Task: estimate the r2SCAN result for a Ga atom (bonded to 4 O; 3.54 Å from the defect) at an O vacancy holding two H (charge 0; as two H on metals; the missing O was bonded to 2 In, 1 Ga and 1 Zn; nearest metals In at 2.0 Å, Ga at 2.3 Å, In at 2.5 Å, Zn at 2.5 Å and Zn at 3.4 Å) in amorphous InGaZnO4 of low density (4.75 g/cm³) (remark: not checked against measurements; a learned potential made the glass; with the core hole its sign may differ).
Answer: initial-state chemical shift of the Ga 1s binding energy from its mean in the defect-free film -0.11 eV and initial-state Ga 1s core-level binding energy shift relative to the same atom in the defect-free structure -0.30 eV